According to DD-PBE0 on HSE06 geometries, N on Si's site next to Sn on Si's site in diamond cubic Si (Fd-3m) (charge 0, spin 1/2, about C3v symmetry, nucleus: Si with 4 Si at 2.34 to 2.36 Å, 3.94 Å from the atom with the most spin, mean of 3 alike) has a net spin on the atom (in its Voronoi cell) of 0.025 electrons.
According to r2SCAN meta-GGA, silicon carbide (P6₃mc) (4H polytype, in tension along [2-1-13], other stresses relaxed) has a volume change (at 15% tensile strain) of 12.4 %, a volume change (at 16.5% tensile strain) of 13.7 %, a volume change (at 17.5% tensile strain) of 14.6 %, a volume change (at 18.8% tensile strain) of 15.9 % and a volume change (at 20% tensile strain) of 17.2 %.
According to DD-PBE0, N on O's site in amorphous In-Ga oxide (In:Ga = 1:2) (at an O site originally bonded to Ga at 1.88 Å, Ga at 1.94 Å, Ga at 2.03 Å, Ga at 2.07 Å, Fermi level at the conduction band minimum, against ½N2 and ½O2) (remark: a learned potential made the glass; not checked against measurements, and a related check on crystals missed; a single hole may be bound too weakly; one site in one model) has a formation energy (charge 0) of 5.25 eV.
According to r2SCAN+rVV10 with HSE06 band edges, a Zn interstitial defect in ZB indium phosphide (with the pure elements as reservoirs) (remark: a lower state may be missing; not checked against measurements) has a formation energy with Fermi level in mid gap of 1.30 eV and a most stable charge with Fermi level in mid gap of 2 e.
At the detailed balance with unit sticking on RPBE//rev-vdW-DF2 level, adsorbed atomic Br on Si-terminated Mo₃Si(110) (remark: the same calculation in rev-vdW-DF2 missed its lab check on binding energies) shows a log10 of the desorption rate constant in s⁻¹ (200 °C) of -11.7, a log10 of the desorption rate constant in s⁻¹ (300 °C) of -7.2 and a log10 of the desorption rate constant in s⁻¹ (400 °C) of -4.1.
At the r2SCAN+rVV10 level, B(OiPr)3 adsorbed on hydroxylated α-Al2O3(0001), with 15.3 bridging OH per nm² (coverage 0.73 per nm², intact) shows a shortest hydrogen bond (O-H···O, from the surface's H to the acceptor) of 2.06 Å and a largest change in C-O bond length on adsorption of 0.014 Å.
According to harmonic transition-state theory on optB88-vdW//rev-vdW-DF2, C2* decomposition to 2 C* over IrAl(110) with mixed Al–Ir termination (remark: the same calculation in rev-vdW-DF2 missed its lab check on barriers; the surface itself rearranges; only an estimate, as no saddle converged) has a log10 of the forward rate constant in s⁻¹ (200 °C) of -10.9, a log10 of the forward rate constant in s⁻¹ (300 °C) of -6.7, a log10 of the forward rate constant in s⁻¹ (400 °C) of -3.7 and a log10 of the backward rate constant in s⁻¹ (300 °C, per site at unit coverages) of 4.8.
According to LAK + Boltzmann transport with a constant mean free path, B19 MoPt (r2SCAN structure, axes b < a < c) (remark: the same calculation in r2SCAN missed its lab check; so anisotropic that a polycrystal's value can lie far from the mean) has an apparent carrier density from the size of the mean Hall coefficient at 295 K of 3.35 ×10²² cm⁻³ and a Hall mobility at 295 K per nm of mean free path of 1.75 cm²/(V s).
According to r2SCAN+rVV10, a 0°-aligned SnS₂-on-GaS heterobilayer with AbbA-BcA stacking order (sites lettered from the bottom, anions in capitals, strained to a common lattice) (remark: not checked against measurements) has an interlayer spacing between the facing atomic planes of 3.149 Å, an electrostatic potential step (vacuum above minus below) of -29.2 mV, an interlayer shear mode of rigid layers of 16.7 cm-1, an interlayer breathing mode of rigid layers of 31.3 cm-1 and an electron transfer from the lower layer to the upper of 1.29 ×10¹² cm⁻².
At the LDA on r2SCAN+rVV10 geometries level, an isolated slab with 8 metal-atom layers built from bulk P42/nmc Hf₀.₅Zr₀.₅O₂ in the (112) orientation (indexed on a 3.6 × 3.6 × 5.2 Å cell, Hf and Zr in alternate planes, 1×2 cell, bare) (remark: not checked against measurements) shows an energy of the crystal that it was cut from relative to the bulk monoclinic (P21/c) phase of 84.7 meV per cation.
According to RPBE, the Σ57(558)[11̄0] STGB in bcc W (remark: the same calculation in r2SCAN missed its lab check) has a grain boundary energy of 2.037 J/m².
In the lab, Cu (Fm-3m) shows a work function of 4.5 eV (approximate value). According to LDA on rescaled PBEsol geometries, a (401)-oriented copper surface (Fm3̄m) (unreconstructed, vicinal to (100)) (remark: not checked against measurements) has a work function of 4.75 eV.
According to DFT-LDA, wurtzite GaN with Zn on 8.33% of the cation sites and Si on 8.33% of the cation sites (stress-free, one quasi-random Ga40Zn4Si4N48 cell, uniform polarization reversal through the layered hexagonal structure) (remark: not checked against measurements) has a switching barrier of 449.9 meV per formula unit, an energy of the reversed state relative to the start, with the dopants left in place of 0.6 meV per formula unit and a spontaneous polarization (half the charge switched along c) of 138.1 μC/cm².
According to PBEsol on r2SCAN geometries, an Cu atom dissolved interstitially in amorphous Ta₄N₅ (relaxed from the largest voids, mean over sites) (remark: not checked against measurements; a learned potential made the glass; the glass settled further at some sites) has a solution energy (against bulk Cu) of 0.78 eV.
According to RPBE//rev-vdW-DF2, the reaction Ru(acac)2(CO)2(g) + 2 O3(g) → Ru(s) + 12 CO(g) + 7 H2(g) (acac: acetylacetonate) (remark: this method missed its lab check, putting depositions too far uphill) has an electronic reaction energy of -0.96 eV, a reaction free energy with each gas at 1 bar (200 °C) of -14.05 eV, a reaction free energy with each gas at 1 bar (300 °C) of -16.35 eV and a reaction free energy with each gas at 1 bar (400 °C) of -18.65 eV.
At the r2SCAN ΔSCF level, B on Si's site next to interstitial Na in α-quartz SiO2 (P3221) (charge 0, atom: B with 4 O at 1.43 to 1.52 Å, part of the defect) (remark: such values missed their lab check, which had only other elements) shows a core-level B 1s binding-energy shift (relative to B on Si's site at charge -1) of 1.15 eV, an initial-state part of the B 1s shift (relative to B on Si's site at charge -1) of 1.18 eV and a final-state (screening) part of the B 1s shift (relative to B on Si's site at charge -1) of -0.03 eV.